## 3C-SiC in No. 216, lithium incorporated on the carbon sublattice (Li(C)), Q = +1 e, N_unpaired = 2, Li shifted off the lattice site (quasi-interstitial with adjacent vacancy), free-carrier scattering omitted
r2SCAN + T-matrix and Boltzmann transport results
remark: this method missed its lab check on dopants that give free carriers; the defect's scattering is probably a little low; leaves out scattering by the defect's spin or reorientation; may not be converged in the phonon mesh; rough, as a distortion around the defect is nearly unstable
phonon thermal conductivity at 300 K and a defect density of 1 × 10¹⁷ cm⁻³: 499 W m⁻¹ K⁻¹
lattice thermal conductivity (LTC) with 1 × 10^18 defects/cm^3 at T = 300 K: 456 W m⁻¹ K⁻¹
300 K lattice thermal conductivity at a defect density of 1E19 cm-3: 298 W m⁻¹ K⁻¹
lattice thermal conductivity at 300 K for a defect concentration of 1 × 10²⁰ cm⁻³: 106 W m⁻¹ K⁻¹

## amorphous phase of In-Ga-Zn-O with 3:2:1 cation stoichiometry, In atom (with a share of the trapped electrons; neighbours O at 2.14, 2.15, 2.18, 2.24 and 2.39 Å; nearest metal In at 3.11 Å; 1.97 Å from the defect) at an O vacancy with one H 2.8 Å away (charge -1; as H on metal; the missing O was bonded to 4 In; the metals nearest to the vacant site are In at 1.7 Å, In at 2.0 Å, In at 2.2 Å, In at 2.4 Å and Ga at 3.4 Å)
HSE06 ΔSCF on r2SCAN geometries results
remark: not checked against measurements; a learned potential made the glass; it may ionize in a larger cell; metals trap two of the electrons, and in HSE06 such forms are almost never as stable as charge +1; without the cell's charged background, about 0.2 eV higher per unit of positive charge
In 3d chemical shift in binding energy, referenced to the average of all In sites in the defect-free film: -0.37 eV

## zincblende GaP, rhodium incorporated on the gallium sublattice (Rh(Ga)), spin-polarized, total moment 2 μB at charge state 0 and 3 μB at charge state -1, not the lowest-energy structure but a metastable one at charge state 0
HISS results
remark: such values missed their lab check
luminescence band width at 0 K for capture of an electron by the defect with charge 0: 0.17 eV
emission bandwidth at 0 K for hole capture by a center of charge -1: 0.16 eV

## EtCpH adsorbed on Al/Ru-terminated RuAl(110), EtCpH: 1-ethylcyclopentadiene
RPBE//rev-vdW-DF2 results
remark: the same calculation in rev-vdW-DF2 missed its lab check
adsorption energy, with more negative values meaning stronger binding: -0.51 eV
E_f (vs. CH4(g), H2(g)): 7.44 eV